Calculated properties

According to DFT-r2SCAN, InSbTe2 [P4/mmm] has a V/N of 30.9 Å³/atom. At the DFT-r2SCAN level, tetragonal Ru2Ge3 (+3% biaxial strain in the (001) plane) shows an a of 5.909 Å, a unit-cell parameter c of 9.044 Å, a density ρ of 8.835 g/cm³, a mean NN distance of 2.441 Å, a shortest Ru–neighbor distance in the first coordination shell of 2.415 Å and a maximum first-shell Ru–neighbour separation r_max of 2.721 Å. As measured, unstrained Ru2Ge3 (orthorhombic Ru2Ge3 type, Pbcn) has a density of 9.23 g/cm³ (X-ray density). As measured, unstrained Ru2Ge3 (tetragonal Ru2Si3 type, P-4c2) has a = 5.709 Å (x-ray diffraction). At the DFT-PBEsol level, GaIrRuHf [F-43m] (remark: without LO-TO splitting) shows a highest optical phonon frequency at Γ of 207 cm^-1. According to PBEsol on HSE06 bands + spin-orbit coupling, BeLi2Si [F-43m] has a mean mobility of electrons over crystal directions at 300 K of 289.6 cm2/V·s. According to SOGGA, Sn3In5Ni4 [P-43m] has a V/N of 19.0 Å³/atom. According to DFT-PBEsol, InCu4Ca [F-43m] (-0.75% uniaxial strain along [001]) has a density of states N(E) averaged over approximately EF ± 0.2 eV of 0.477 states/eV per atom, a ΔE vs. the undeformed cell of 0.285 meV atom⁻¹ and a σ (uniaxial, tension positive) of -0.773 GPa. At the revTPSS level, rock-salt YS shows a density of states N(E) averaged over approximately EF ± 0.4 eV of 0.428 states/eV per atom. According to PET-OMAD-S (machine-learned potential), TaV2WC4 [Pmm2] has a min. optical phonon freq. at Γ (imag. as negative) of 68.59 cm^-1. At the rev-vdW-DF2 level, SbSeS [Cm] shows a polycrystalline shear modulus in the Voigt-Reuss-Hill approximation of 13.14 GPa, a Hill Young's modulus EH of 33.73 GPa, a Γ-point frequency of the computational cell's topmost phonon branch of 346.9 cm^-1 and a ν_VRH of 0.284. According to DFT-r2SCAN, MgCdIn4O8 [F-43m] (remark: without LO-TO splitting) has a highest optical phonon frequency at Γ of 627 cm^-1. According to DFT-PBEsol, Ga2ZrGe [P4/mmm] has a heat of formation of -0.43 eV atom⁻¹. According to r2SCAN+D3(BJ), CuAgAsO4 [I-4] has an electron effective mass m* of 2.26 mₑ.